Computed values

| formula | case | method | remark | stable charge across the gap of Si [e] |
|---|---|---|---|---|
| regular Si atom (as a self-trapping site) near the interface of HfO2/SiO2 on Si(001) (model 2) | 2.3 Å into the amorphous SiO2 from interface 3, the second interface of SiO2 with HfO2, at a site bonded to 4 O | DFT-HSE06 | one site in one model; shallow levels aren't counted | 0.00 |